{"formula": "ZrCdZn2", "sg": "F-43m", "xc": "r2SCAN meta-GGA", "DOS within ~0.2 eV of EF [states/eV per atom]": 0.358, "average electron speed at the Fermi level [10⁵ m/s]": 5.166, "free-carrier plasma energy averaged over all directions [eV]": 4.219, "orientation-averaged ρλ product [10⁻¹⁶ Ω m²]": 17.25}
{"formula": "CuSiAsSe", "sg": "R3m, no. 160", "xc": "r2SCAN meta-GGA", "DOS within ~0.2 eV of EF [states/eV per atom]": 0.067}